DFT results

crystal	space group	system	functional	remark	surface formation energy [J/m²]
LaSb	P4/mmm	(110) surface, 11.7 Å film	r2SCAN+rVV10	doubtful: it includes the strain energy of another functional's geometry	0.86
Al5NAs4	Cm	(010) surface, 3.8 Å film	vdW-DF3-opt2	doubtful: it includes the strain energy of another functional's geometry	0.67
Zr2Co2Sn	P4/mbm	(100) surface, 7.1 Å film	PET-OMat-S (machine-learned potential)	-	1.49
CrAl<sub>2</sub>	I4<sub>1</sub>/amd, tetragonal	(001) face, film 17.3 angstroms in thickness	r²SCAN	-	1.45
TiMoSi	Pnma, orthorhombic	(001) face, film 4.0 angstroms in thickness	HSE06	doubtful: it includes the strain energy of another functional's geometry	2.76
TaMnCo<sub>2</sub>	Fm-3m, cubic	(110) face, film 4.2 angstroms in thickness	HISS	doubtful: it includes the strain energy of another functional's geometry	2.57
YScAl2N4	R3m	(11-20) surface, 6.2 Å film	rev-vdW-DF2	doubtful: it includes the strain energy of another functional's geometry	2.19
RaCa<sub>2</sub>As<sub>2</sub>	P-3m1, trigonal	(11-20) face, film 7.3 angstroms in thickness	PET-MAD-S 1.6+D3(BJ) (machine-learned potential)	-	0.89